First-principles data

Compound, Space group, Functional, Result
NaCrV2O6, Cmm2, PBE+U, highest spin magnetic moment among all atomic sites 3.060 Bohr magnetons
FeCoF₄, Cmmm, r²SCAN, highest spin magnetic moment among all atomic sites 3.715 Bohr magnetons
PbMnCl₆, Pmma, HSE06, highest spin magnetic moment among all atomic sites 4.054 Bohr magnetons
MnNi₂V₂O₈, Cmce, PBE+U, highest spin magnetic moment among all atomic sites 4.550 Bohr magnetons
LiTl2VF6, C2/c, r²SCAN, highest spin magnetic moment among all atomic sites 1.860 Bohr magnetons
Mn₂ZrPbO₆, R3, PBE, highest spin magnetic moment among all atomic sites 4.091 Bohr magnetons
BiCr₆SbO₁₂, F4̄3m, PBE+U, highest spin magnetic moment among all atomic sites 3.260 Bohr magnetons
gadolinium(III) oxide, P4̄m2, PBEsol, highest spin magnetic moment among all atomic sites 6.767 Bohr magnetons; total energy with respect to the C2/m structure 194.8 meV per atom